Calculated properties

triclinic Br6 Cr1 Na2 Sn1 (space group No. 1)
functional: HSE06
maximum absolute site-projected moment within Cr spheres: 3.59 μ_B

orthorhombic H1 Mo1 Na1 O5 Zn1 (space group No. 62)
functional: r2SCAN shifted to the HSE06 gap
refractive index na at 589 nm: 1.91
refractive index nb at 589 nm: 1.90
refractive index at 589 nm for light polarized along c: 1.94

orthorhombic Mn1 N1 Zr3 (space group No. 63)
functional: r2SCAN
elastic constant C44: 81.2 GPa
elastic constant C55: 75.5 GPa
elastic constant C66: 81.9 GPa

rhombohedral Cr1 V3 (space group No. 166)
functional: r2SCAN
ε2 at 0.5 eV excluding the intraband (Drude) term: 77
ε2 at 0.75 eV excluding the intraband (Drude) term: 65
ε2 at 1 eV excluding the intraband (Drude) term: 64
ε2 at 1.25 eV excluding the intraband (Drude) term: 43
ε2 at 1.5 eV excluding the intraband (Drude) term: 26
ε2 at 2 eV excluding the intraband (Drude) term: 28

cubic Ag2 C1 O1 Sc6 (space group No. 225)
functional: r2SCAN
elastic constant C11: 173 GPa
elastic constant C12: 69.7 GPa
elastic constant C44: 58.4 GPa

monoclinic Fe2 Ni3 (space group No. 12)
functional: r2SCAN
Fe 3d electron count per atom (filled states): 6.7
centre of gravity of the occupied Fe 3d states with respect to the Fermi energy: -3.29 eV
Ni 3d electron count per atom (filled states): 8.8
centre of gravity of the occupied Ni 3d states with respect to the Fermi energy: -2.37 eV

hexagonal N1 Sc1 Sn1 Ti1 (space group No. 186)
functional: r2SCAN
computed band gap Eg: 0.00 eV

monoclinic C1 La1 Mn2 Si2 Y1 (space group No. 8)
functional: r2SCAN
atomic volume: 17.7 Å3/atom

hexagonal Ga1 Hf5 Sn3 (space group No. 193)
functional: r2SCAN
partial DOS of Hf 5d states at EF per eV and Hf atom: 0.76
partial DOS of Ga 4s states at EF per eV and Ga atom: 0.009
partial DOS of Ga 4p states at EF per eV and Ga atom: 0.29
partial DOS of Sn 5s states at EF per eV and Sn atom: 0.009
partial DOS of Sn 5p states at EF per eV and Sn atom: 0.12

tetragonal Hf4 Rh3 Ru1 (space group No. 139)
functional: r2SCAN
elastic constant C11: 262 GPa
elastic constant C12: 144 GPa
elastic constant C13: 168 GPa
elastic constant C33: 240 GPa
elastic constant C44: 63.1 GPa
elastic constant C66: 42.0 GPa

orthorhombic Cu1 Fe1 Pd3 (space group No. 63)
functional: r2SCAN
magnetisation μ0M: 0.71 T
P(EF): -40 %

monoclinic Cs2 H1 Hg1 O1 (space group No. 11)
functional: r2SCAN+rVV10
luminous transmittance T_lum for a 10 nm thin film: 91 %
width of the hyperbolic region: 0.59 eV
mean ε2 over 800–2500 nm (interband only, no Drude term): 5.8